DFT results

According to PBE+D3(BJ), orthorhombic GaSBr (Pmmn) (uniaxial strain ε = -3.6% along [010]) (remark: doubtful) has a static ε$_{r}$ of 17.8.
At the PET-OMat-S (machine-learned potential) level, cubic Cu (Fm-3m) shows a bulk modulus of 145 GPa. Experiment gives Cu (Fm-3m) a bulk modulus of 140 GPa (cold-drawn).
According to PBEsol, orthorhombic MnTe (Cmcm) (+2.4% strain along the [010] axis, no transverse cell relaxation) has a magnetic moment of 0.00 μB per atom.
At the PBEsol level, orthorhombic HfCo$_{5}$NiGe$_{6}$ (Cmm2) (uniaxial strain ε = +2.25% along [100]) shows a near-Fermi-level density of states (DOS, window half-width ≈ 0.4 eV) of 0.717 states/eV per atom, a spin polarisation near the Fermi level of 1.97 %, a maximum local spin moment of 0.214 μ_B, a strain energy E$_{s}$ of 4.834 meV/atom and a uniaxial stress (tension positive) of 5.433 GPa.